Calculated properties

Formula; Symmetry; Functional; Remark; Result
Sr2SH2; #164; LDA; -; hole mass (harmonic mean over directions) 0.532 m_e
K3Ag3AsP; #160; r2SCAN; -; "hole mass (harmonic mean over directions) 0.597 m_e; highest zone-centre vibration of the computed cell 309.0 cm⁻¹; energy of mixing from K3Ag3P2 and K3Ag3As2 in the R-3m structure 0.891 meV/atom"
SrGa2O4; C2; LDA; -; hole mass (harmonic mean over directions) 1.247 m_e
Ba3PdO4; I4/mmm; r2SCAN+rVV10; doubtful; hole mass (harmonic mean over directions) 1.962 m_e